Compound & Symmetry & System & Method & Remark & Result \\
\hline
amorphous phase of In-Ga-Zn-O with 5:1:6 cation stoichiometry & - & Zn atom (bonded to 5 O; to 4 O without the defect; 3.94 Å from the defect) at interstitial H (charge -1; as a hydroxyl; nearest metals Zn at 2.4 Å, Zn at 2.5 Å, In at 2.5 Å, Zn at 2.5 Å and In at 2.9 Å) & HSE06 on r2SCAN geometries & such values missed their lab check; a learned potential made the glass; metals trap two of the electrons, and in HSE06 such forms are almost never as stable as charge +1; includes a lasting rearrangement of the glass & quadrupole coupling C_Q of ⁶⁷Zn 8.8 MHz \\
gas-phase ligand exchange Nb((CH3)3CN)(N(CH3)2)3 + AlH3 → NbH((CH3)3CN)(N(CH3)2)2 + AlH2(N(CH3)2) & - & - & PBE0-D3(BJ)//ωB97X-D3(BJ) & not checked against measurements & transition-state enthalpy at 298 K (relative to the separated reactants, singlet path, step 2 of 2) -120.9 kJ/mol \\
IGZO (InGaZnO$_{4}$) & P2/m & point defect $\mathrm{Vac_{In}}$, Ga and Zn ordered in rows, charge 0, spin 1/2, on the In site with 6 O at a mean 2.19 Å, about C1 symmetry, nucleus: Ga with 4 O at 1.80 to 1.97 Å, 2.31 Å from the atom with the most spin & HSE06 & the state is in doubt; the isotropic part lacks core polarization & principal ⁶⁹Ga hyperfine value (smallest in size) -12.6 MHz; principal ⁶⁹Ga hyperfine value (middle in size) -14.6 MHz; principal ⁶⁹Ga hyperfine value (largest in size) -14.8 MHz \\
otherwise clean Si(001)-2×1 & - & reaction SiHCl* → Si* + HCl(g) (elimination from an adsorbed fragment; the group's Cl leaves with one of its own H atoms) bridging the two atoms of one dimer (Si and Si), 2.36 nm² cell & rev-vdW-DF2//r2SCAN+rVV10 & not checked against measurements & reaction energy (to the separated products) 2.29 eV \\
a-SiO$_{2}$ (4.1 OH/nm²) & - & reaction [C4H9O3P]H* + Hf(NEtMe)4 → [C4H9O3P]Hf(NEtMe)3* + HNEtMe (Hf(NEtMe)4 = tetrakis(ethylmethylamido)hafnium) at a full inhibitor layer of butylphosphonic acid (bound by BuPO3H2 + OH* → PC4H10O3* + H2O; 3.4 per nm²), 1.45 nm² supercell & r2SCAN+rVV10 & not checked against measurements; one patch of a glass that a learned potential made; the slab has a lower form; the top may be a constrained point on the way into the layer & transition-state energy (relative to the separated reactants) -0.43 eV \\
bare RuAl (110) substrate & - & C atom (in C14H17Ru; bonded to 3 C and Ru; one of 2 alike) of reacted Ru(EtCp)2 (split into C14H17Ru (on Al and Ru) and H (on Ru)), surface concentration Γ = 1.00 nm⁻² & PBEsol ΔSCF on r2SCAN+rVV10 geometries & its lab check passed, but had no case like this; other products may be lower & core-level C 1s binding energy (from the Fermi level, calibrated to one measured line) 284.81 eV \\
the reaction SiH4* → SiH3* + H* on Mo(110) precovered with 10.7 F per nm² & - & 1.12 nm² cell & optB88-vdW//rev-vdW-DF2 & the same calculation in rev-vdW-DF2 missed its lab check on clean surfaces' barriers; the layer has a lower arrangement that the search missed; the layer rearranges into a higher form than its reference, and a lower one may exist; the top lies below the separated reactants or products & energy of the transition state relative to the gas-phase reactant -1.22 eV \\
Cl atom elimination from IrHCl upon gas-phase electron capture to leave the IrH⁻ anion & - & - & PBE0-D3(BJ)//ωB97X-D3(BJ) & not checked against measurements & thermochemical threshold energy at 0 K 2.19 eV \\
a Si dangling bond (backed by two Si and one O) near the interface of HfO2 on Si(001) & - & 0.5 Å into the Si from interface 1, the upper (001) face of Si against HfO2 & HSE06 & one site in one model; this method failed its lab check & transition level above valence band of Si (+1/0) 0.29 eV; transition level below conduction band of Si (+1/0) 0.83 eV; transition level above valence band of amorphous HfO2 (+1/0) 2.47 eV; transition level below conduction band of amorphous HfO2 (+1/0) 3.08 eV; transition level above valence band of Si (0/-1) 1.03 eV; transition level below conduction band of Si (0/-1) 0.10 eV \\
corundum (alumina) & - & $\mathrm{O_{i}}$–$\mathrm{H_{i}}$ center, charge 0, spin 1/2, about C1 symmetry, nucleus: O with 4 Al at 1.83 to 2.04 Å, 3.81 Å from the atom with the most spin & r2SCAN on HSE06 geometries & this charge is never the stable one; in a test radical the isotropic part was over 25% off the all-electron value & isotropic ¹⁷O hyperfine coupling a -15.0 MHz; axial ¹⁷O hyperfine coupling b (A∥ = a + 2b) -5.09 MHz \\
OH* → H* + O* on Co/Si-terminated CoSi(100) & - & - & optB88-vdW//rev-vdW-DF2 & not checked against measurements & reaction energy (each species adsorbed separately) 0.14 eV \\
Si-substituted Pca2₁ HfO$_{2}$, 6.25% of cation sites & - & (111) epitaxial film, biaxial strain of 0%, alloy modelled by one Hf$_{30}$Si$_{2}$O$_{64}$ SQS, spatially uniform switching by oxygen transit through the metal planes, via Pbcm & r2SCAN+rVV10 & - & mean travel of the anions relative to the cations 0.813 Å; effective charge of an anion over its travel -2.05 e \\
rutile-type TiO$_{2}$ & - & (001) epi film at 50% of full lattice-matching strain to IrO$_{2}$, sp. gr. P42/mnm, ideal rutile coordinates with a ≤ b & PBEsol & the same calculation in r2SCAN+rVV10 missed its lab check; r2SCAN+rVV10 missed a lab check of how strain shifts anatase's soft mode; undoped rutile TiO2 comes out much too soft & soft-mode frequency along a 115 cm-1; soft-mode frequency along b 115 cm-1; soft-mode frequency along c 92 cm-1; soft-mode share of the ionic permittivity along a 0.98; soft-mode share of the ionic permittivity along b 0.98; soft-mode share of the ionic permittivity along c 1 \\
monoclinic hafnium oxide & - & point defect $\mathrm{Ru_{i}}$ & r2SCAN with HSE06 band edges & a lower state may be missing & zero phonon line (electron capture at charge +2) 3.04 eV; relaxation energy (electron capture at charge +2) 2.06 eV; mean phonon energy (electron capture at charge +2) 43 meV; classical barrier to nonradiative capture (electron capture at charge +2) 0.12 eV; emission width at 300 K (electron capture at charge +2) 0.85 eV \\
I_Cu defect 3.6 Å below the Cu(100) surface & - & - & BEEF-vdW on rescaled rev-vdW-DF2 geometries & the same calculation in rev-vdW-DF2 missed its lab check on pure metals & substitution energy (I taken from gaseous HI minus ½ H2, Cu returned to solid Cu) 2.36 eV; segregation energy (from the like site 5.4 Å deep, negative if this site is favored) 0.08 eV \\
reaction CH$_{2}$CHC(O)CHCHCHCH* + O* → CH$_{2}$CHC(O)CHCHCHC* + OH* on the Ni(111) surface & - & - & RPBE//rev-vdW-DF2 & not checked against measurements; close to its periodic image, so may depend on the cell's size & reaction energy (each species adsorbed separately) 0.21 eV \\
GaNi$_{2}$ & P6$_{3}$/mmc & r2SCAN-optimized geometry & LAK & the lattice has imaginary phonons at 295 K in one or more functionals & product ρλ of resistivity and mean free path (constant mean free path, along a) 9.41 ×10⁻¹⁶ Ω m²; product ρλ of resistivity and mean free path (constant mean free path, along c) 23.3 ×10⁻¹⁶ Ω m²; product ρλ of resistivity and mean free path (constant mean free path, from the conductivity's mean over directions) 11.7 ×10⁻¹⁶ Ω m² \\
gas-phase ion-pair dissociation e⁻ + (SiH$_{3}$)$_{2}$O → SiH$_{2}$(OSiH$_{3}$)⁺ + H⁻ + e⁻ & - & - & B2GP-PLYP-D3(BJ)//ωB97X-D3(BJ) & not checked against measurements & thermochemical threshold energy at 0 K 10.35 eV \\
the gas-phase reaction TiCp(OMe)3 + H2O → Ti(OH)(OMe)3 + CpH & - & - & ωB97M(2)//PBE0-D3(BJ) & not checked against measurements & reaction enthalpy at 298 K 19.9 kJ/mol \\
seventh transition state in the aqueous cleavage of the Si-N bond of Si(NH2)2(OH)-NHSiH3 (a cluster model of silicon nitride) by HF & - & 3 further explicit waters, etchant at 1 mol/L, associative path; at this point: Si-N breaks & ωB97M-V/SMD//B3LYP-D4 & - & Si-N Wiberg bond order (bond to the leaving group) 0.18; intrinsic atomic orbital charge on the central Si 1.83 e; intrinsic atomic orbital charge on the leaving N -0.98 e \\
gas-phase reaction Ge(NMe2)2 → Ge(NMe2) + NMe2 & - & - & r2SCAN-D4//PBE0-D3(BJ) & not checked against measurements & bond dissociation enthalpy at 298 K 263.9 kJ/mol \\
abstraction reaction AlF$_{3}$ + SiCl$_{3}$ → AlF$_{2}$ + SiCl$_{3}$F in the gas phase & - & - & PBE0-D3(BJ)//ωB97X-D3(BJ) & the same calculation in ωB97M-V missed its lab check on activation energies; a lower saddle may exist & activation enthalpy at 298 K (from separated reactants, doublet path) 10.2 kJ/mol \\
gaseous CCl2BrI & - & name: bromodichloroiodomethane & ωB97M-V//ωB97X-D3(BJ) & - & I 5p share of the extra electron's orbital in the relaxed anion 29 %; C 2p share of the extra electron's orbital in the relaxed anion 28 %; C 2s share of the extra electron's orbital in the relaxed anion 15 %; Cl 3p share of the extra electron's orbital in the relaxed anion 14 %; Br 4p share of the extra electron's orbital in the relaxed anion 8 %; share of the extra electron's orbital in the relaxed anion that lies outside the free atoms' occupied shells 5 % \\
monoclinic ZrO2 & P21/c & F on O's site next to interstitial F, in its lowest form at each charge & DD-r2SCAN & not checked against measurements & lowest principal value of the elastic dipole (positive if it expands the crystal) (charge 0) -3.5 eV; middle principal value of the elastic dipole (positive if it expands the crystal) (charge 0) 1.7 eV; highest principal value of the elastic dipole (positive if it expands the crystal) (charge 0) 4.7 eV \\